DFT results

r2SCAN+rVV10 run on Pt(111) on Ti-ended Ti2AlC(0001) (211 MAX structure) finished: spacing = 2.22 Å
a dielectric-dependent hybrid + SOC run on CaSn0.75Zr0.25O3–SrTiO3 heterointerface on SrTiO3(001) finished: hole barrier from the first layer into the second = -0.982 eV, calculated first layer's gap = 5.956 eV, calculated second layer's gap = 3.447 eV
r2SCAN+rVV10 run on R-3m Sb(01-15) on I4/mcm Nb5Ge3(211) finished: work of separation = 2.14 J/m², shortest distance across = 2.59 Å, contact potential = -0.20 eV
r2SCAN+rVV10 with HSE06 band edges run on P63mc ZnS(10-10) [4H polytype] on P4mm PbTiO3(100) finished: valence offset (film less substrate) = 0.52 eV, conduction offset (film less substrate) = 1.10 eV
r²SCAN run on TiAl3 deposited on 3C-SiC(110) finished: interface energy = 2.42 J/m²
HSE run on Te_(Ge,Si) at the NiSi0.5Ge0.5(10-1)/Si0.5Ge0.5(111) interface, 1.88×10¹⁴ cm⁻² (remark: an idealized interface; the same calculation in r2SCAN failed its lab check) finished: segregation energy (from the interior of Si0.5Ge0.5) = -2.46 eV, segregation energy (from the interior of NiSi0.5Ge0.5) = -1.41 eV, partition energy (inside NiSi0.5Ge0.5 less inside Si0.5Ge0.5) = -1.05 eV, shift of the electron barrier (doped less clean) = -0.06 eV
r²SCAN run on Ru2Si deposited on CdSe(000-1) finished: interface energy = 1.19 J/m²
r2SCAN+rVV10 with HSE06 band edges run on HfO2(010) (Pbca)/BeAl2O4(101) finished: valence offset (film less substrate) = 0.22 eV, conduction offset (film less substrate) = -2.18 eV
r2SCAN+rVV10 run on Ni(111) grown on ZnSe2(110) finished: shortest distance across = 2.24 Å, interface dipole = -0.11 eV
r2SCAN+rVV10 run on LaGaO3(001) grown on Dy2O3(110) finished: work of separation = 1.63 J/m², shortest distance across = 2.24 Å, interface dipole = 1.42 eV
r2SCAN+rVV10 with HSE06 band edges run on Cu2ZnGeS4(110)/cubic CdS(110) finished: valence offset (film less substrate) = 0.40 eV, conduction offset (film less substrate) = -0.05 eV
r2SCAN+rVV10 run on Ni(001) on HfO2(110) (polar orthorhombic hafnia structure) finished: spacing = 1.99 Å